When atomic N adsorbed on GaN(10-10), with one NH2 on each top Ga and one H on each top N (coverage 1.01 per nm², reacted: N2H2 (with NH2 from the surface, on Ga)) is calculated with HSE06-D3//r2SCAN+rVV10 (remark: not checked against measurements; other products may be lower), the ΔE_ads, reactive, from the gas phase (exothermic < 0) is -2.69 eV.
When the band of the bend of CH bonded to two C and Ru (mixed with the C-C stretch of CH bonded to two C and Ru; the highest in wavenumber of 6 such; 2 modes per cell) at the reacting site after the step RuCp2 → Ru(C5H5)* + C5H5* on adsorbate-free Ta(110) (1.2 nm² cell) is calculated with r2SCAN+rVV10 (remark: the product may have lower forms), the relative weight of the specified vibration in the band is 59 %.
We ran r2SCAN + transition-state theory on H_i in a-In-Hf-O (In:Hf = 5:1) (155-atom sample no. 6) (remark: a learned potential made the glass; not checked against measurements) and found that its ratio of proton to deuteron diffusion coefficients at 100 °C is 1.4, its ratio of proton to deuteron diffusion coefficients at 200 °C is 1.3, its ratio of proton to deuteron diffusion coefficients at 300 °C is 1.3 and its ratio of proton to deuteron diffusion coefficients at 400 °C is 1.2.
We ran binary-encounter-Bethe (BEB) theory on G0W0 levels//ωB97X-D3(BJ) on gaseous Se(iPr) (name: isopropylselenium) (remark: not checked against measurements) and found that its total electron-impact ionization cross section Q_ion(70 eV) is 13.4 Å², its total electron-impact ionization cross section Q_ion(100 eV) is 12.7 Å², its total electron-impact ionization cross section Q_ion(200 eV) is 9.69 Å², its total electron-impact ionization cross section Q_ion(500 eV) is 5.51 Å² and its total electron-impact ionization cross section Q_ion(1000 eV) is 3.30 Å².